Simulation summary

With DFT (r2SCAN), we obtain for LaIrSn$_{5}$ intermetallic in P4/mmm, No. 123 a 5s orbital population per Sn atom (occupied states) of 1.5, a Sn 5s-band center vs. E$_{F}$ (occupied states) of -7.56 eV, a 5p orbital population per Sn atom (occupied states) of 2.4 and a Sn 5p-band center vs. E$_{F}$ (occupied states) of -3.56 eV. With r2SCAN+rVV10, we obtain for InMnSr<sub>2</sub>Se<sub>5</sub> in Cmc2<sub>1</sub> a 3d orbital population per Mn atom (occupied states) of 5.3, a Mn 3d-band center vs. E$_{F}$ (occupied states) of -3.20 eV, a 5s orbital population per In atom (occupied states) of 1.0, an In 5s-band center vs. E$_{F}$ (occupied states) of -6.58 eV, a 5p orbital population per In atom (occupied states) of 1.6 and a 4p orbital population per Se atom (occupied states) of 4.9. With DFT (r2SCAN), we obtain for Th2Zn17-type Pr$_{2}$Fe$_{17}$ in R$\bar{3}$m, No. 166 a 5d orbital population per Pr atom (occupied states) of 2.7, a Pr 5d-band center vs. E$_{F}$ (occupied states) of -2.30 eV, a 3d orbital population per Fe atom (occupied states) of 6.7 and a Fe 3d-band center vs. E$_{F}$ (occupied states) of -2.51 eV. With r2SCAN+rVV10, we obtain for C$_{10}$H$_{7}$N$_{3}$ in P$\bar{1}$, No. 2 a 2p orbital population per C atom (occupied states) of 2.6, a C 2p-band center vs. VBM (occupied states) of -4.57 eV, a 1s orbital population per H atom (occupied states) of 0.7, a H 1s-band center vs. VBM (occupied states) of -4.94 eV, a 2p orbital population per N atom (occupied states) of 3.4 and a N 2p-band center vs. VBM (occupied states) of -3.30 eV.